First-principles data

According to r2SCAN+U, monoclinic Sr₂NpMoO₆ [P2₁/c, #14] has an electrons per atom (filled shells, O 2p) of 4.9 and a band centre from the valence band top (filled shells, O 2p) of -3.78 eV.
According to r2SCAN+rVV10, orthorhombic Am(SO₄)₂·4H₂O [Fddd, #70] has an electrons per atom (filled shells, Am 6d) of 1.4, a band centre from the valence band top (filled shells, Am 6d) of -4.47 eV, an electrons per atom (filled shells, Am 5f) of 5.7, a band centre from the valence band top (filled shells, Am 5f) of -1.34 eV, an electrons per atom (filled shells, H 1s) of 0.4 and a band centre from the valence band top (filled shells, H 1s) of -6.95 eV.
At the r2SCAN meta-GGA level, monoclinic SrNpN₃ [C2/m, #12] shows an electrons per atom (filled shells, Np 6d) of 2.2, a band centre from the valence band top (filled shells, Np 6d) of -3.81 eV, an electrons per atom (filled shells, Np 5f) of 3.9, a band centre from the valence band top (filled shells, Np 5f) of -2.22 eV, an electrons per atom (filled shells, N 2p) of 3.8 and a band centre from the valence band top (filled shells, N 2p) of -2.77 eV.
At the r2SCAN meta-GGA level, orthorhombic CaZnGeO₄ [Cmcm, #63] shows an electrons per atom (filled shells, O 2p) of 5.2 and a band centre from the valence band top (filled shells, O 2p) of -2.13 eV.
According to r2SCAN meta-GGA, ScCu3Ge2 [C2/m] has an electrons per atom (filled shells, Sc 3d) of 2.0, a band centre from the Fermi level (filled shells, Sc 3d) of -2.38 eV, an electrons per atom (filled shells, Cu 3d) of 9.7, a band centre from the Fermi level (filled shells, Cu 3d) of -3.51 eV, an electrons per atom (filled shells, Ge 4s) of 1.5 and a band centre from the Fermi level (filled shells, Ge 4s) of -9.26 eV.
According to r2SCAN meta-GGA, hexagonal Sc₃MgC [P6₃/mmc, #194] has an electrons per atom (filled shells, Sc 3d) of 1.8, a band centre from the Fermi level (filled shells, Sc 3d) of -1.62 eV, an electrons per atom (filled shells, C 2p) of 3.5 and a band centre from the Fermi level (filled shells, C 2p) of -2.72 eV.
At the r2SCAN meta-GGA level, monoclinic sodium yttrium pyrophosphate [P2₁, #4] shows an electrons per atom (filled shells, Y 4d) of 1.1, a band centre from the valence band top (filled shells, Y 4d) of -3.26 eV, an electrons per atom (filled shells, P 3p) of 1.1, a band centre from the valence band top (filled shells, P 3p) of -4.84 eV, an electrons per atom (filled shells, O 2p) of 5.0 and a band centre from the valence band top (filled shells, O 2p) of -2.44 eV.
At the r2SCAN+rVV10 level, orthorhombic Ba₄InO₂ [Ima2, #46] shows an electrons per atom (filled shells, O 2p) of 5.3 and a band centre from the Fermi level (filled shells, O 2p) of -3.70 eV.
According to r2SCAN+U, triclinic Li₅Mn₂Fe₃O₁₀ [P1̄, #2] has an electrons per atom (filled shells, Mn 3d) of 5.0, a band centre from the valence band top (filled shells, Mn 3d) of -3.64 eV, an electrons per atom (filled shells, Fe 3d) of 5.7, a band centre from the valence band top (filled shells, Fe 3d) of -6.47 eV, an electrons per atom (filled shells, O 2p) of 5.2 and a band centre from the valence band top (filled shells, O 2p) of -3.44 eV.
At the r2SCAN meta-GGA level, tetragonal Ag₃BiO₃ [I4₁, #80] shows an electrons per atom (filled shells, O 2p) of 5.0 and a band centre from the valence band top (filled shells, O 2p) of -3.25 eV.
At the r2SCAN+rVV10 level, C4H12O3Si [P21/c] shows an electrons per atom (filled shells, O 2p) of 4.8 and a band centre from the valence band top (filled shells, O 2p) of -3.35 eV.
At the r2SCAN meta-GGA level, hexagonal Sc₃CuAl₃Sn₂ [P6̄2m, #189] shows an electrons per atom (filled shells, Sc 3d) of 1.9, a band centre from the Fermi level (filled shells, Sc 3d) of -1.94 eV, an electrons per atom (filled shells, Cu 3d) of 9.7, a band centre from the Fermi level (filled shells, Cu 3d) of -4.04 eV, an electrons per atom (filled shells, Al 3p) of 2.4 and a band centre from the Fermi level (filled shells, Al 3p) of -3.66 eV.
At the r2SCAN meta-GGA level, monoclinic RbHP₂O₆ [C2/c, #15] shows an electrons per atom (filled shells, O 2p) of 5.0 and a band centre from the valence band top (filled shells, O 2p) of -2.71 eV.
According to r2SCAN+rVV10, Sr3AlSb3 [Cmce] has an electrons per atom (filled shells, Al 3p) of 2.1, an electrons per atom (filled shells, Sb 5s) of 1.7, a band centre from the valence band top (filled shells, Sb 5s) of -8.54 eV, an electrons per atom (filled shells, Sb 5p) of 4.5 and a band centre from the valence band top (filled shells, Sb 5p) of -1.52 eV.
At the r2SCAN meta-GGA level, orthorhombic Ba₄In₆O₁₃ [Iba2, #45] shows an electrons per atom (filled shells, Ba 5p) of 5.9, a band centre from the valence band top (filled shells, Ba 5p) of -11.20 eV, an electrons per atom (filled shells, In 5s) of 0.6, a band centre from the valence band top (filled shells, In 5s) of -5.54 eV, an electrons per atom (filled shells, In 5p) of 0.8 and a band centre from the valence band top (filled shells, In 5p) of -3.61 eV.
According to r2SCAN meta-GGA, Rb3SnF7 [Cm] has an electrons per atom (filled shells, Rb 4p) of 6.0, a band centre from the valence band top (filled shells, Rb 4p) of -7.63 eV, an electrons per atom (filled shells, Sn 5s) of 0.6, a band centre from the valence band top (filled shells, Sn 5s) of -5.72 eV, an electrons per atom (filled shells, Sn 5p) of 0.7 and a band centre from the valence band top (filled shells, Sn 5p) of -3.49 eV.
At the r2SCAN meta-GGA level, ZrGeSi [Cmcm] shows an electrons per atom (filled shells, Zr 4d) of 3.3, a band centre from the Fermi level (filled shells, Zr 4d) of -2.94 eV, an electrons per atom (filled shells, Ge 4s) of 1.4, a band centre from the Fermi level (filled shells, Ge 4s) of -8.94 eV, an electrons per atom (filled shells, Ge 4p) of 2.7 and a band centre from the Fermi level (filled shells, Ge 4p) of -3.85 eV.
According to r2SCAN+rVV10, C14H18Cl2N2Pd [P-1] has an electrons per atom (filled shells, C 2p) of 2.8, a band centre from the valence band top (filled shells, C 2p) of -4.89 eV, an electrons per atom (filled shells, Cl 3p) of 5.6 and a band centre from the valence band top (filled shells, Cl 3p) of -1.70 eV.
According to r2SCAN meta-GGA, tetragonal Sc₄Pt₃In [P4/mmm, #123] has an electrons per atom (filled shells, Sc 3d) of 1.8, a band centre from the Fermi level (filled shells, Sc 3d) of -2.67 eV, an electrons per atom (filled shells, Pt 5d) of 9.0, a band centre from the Fermi level (filled shells, Pt 5d) of -3.71 eV, an electrons per atom (filled shells, In 5s) of 1.3 and a band centre from the Fermi level (filled shells, In 5s) of -6.27 eV.
At the r2SCAN meta-GGA level, monoclinic Y₃ScS₆ [P2₁/m, #11] shows an electrons per atom (filled shells, Y 4d) of 1.7, an electrons per atom (filled shells, Sc 3d) of 1.6, an electrons per atom (filled shells, S 3p) of 4.8 and a band centre from the valence band top (filled shells, S 3p) of -2.30 eV.
At the r2SCAN+rVV10 level, monoclinic TaNi₂Se₂S [P2₁/m, #11] shows an electrons per atom (filled shells, Ni 3d) of 8.8, a band centre from the Fermi level (filled shells, Ni 3d) of -1.92 eV, an electrons per atom (filled shells, Ta 5d) of 4.0, a band centre from the Fermi level (filled shells, Ta 5d) of -3.48 eV, an electrons per atom (filled shells, Se 4p) of 4.4 and a band centre from the Fermi level (filled shells, Se 4p) of -3.90 eV.
According to r2SCAN+rVV10, monoclinic C₁₄H₁₂CuN₈S₂ [C2/c, #15] has an electrons per atom (filled shells, H 1s) of 0.7, a band centre from the valence band top (filled shells, H 1s) of -6.72 eV, an electrons per atom (filled shells, S 3p) of 4.3 and a band centre from the valence band top (filled shells, S 3p) of -1.99 eV.
At the r2SCAN+rVV10 level, triclinic (NH₄)₂(N₂H₆)(SO₄)₂ [P1̄, #2] shows an electrons per atom (filled shells, O 2p) of 4.9 and a band centre from the valence band top (filled shells, O 2p) of -2.43 eV.
At the r2SCAN meta-GGA level, rhombohedral Na₆PdP₂ [R3̄m, #166] shows an electrons per atom (filled shells, Pd 4d) of 9.6, a band centre from the valence band top (filled shells, Pd 4d) of -2.35 eV, an electrons per atom (filled shells, P 3p) of 4.6 and a band centre from the valence band top (filled shells, P 3p) of -1.89 eV.